First-principles data

CdS$_{2}$O$_{3}$·2H$_{2}$O [P2$_{1}$/c] by r2SCAN+rVV10 -> area-normalized exfoliation energy 30.0 meV Å⁻², E$_{exf}$ per atom 50 meV/atom, rigid-layer exfoliation energy 53.1 meV Å⁻², monolayer ionization energy 6.04 eV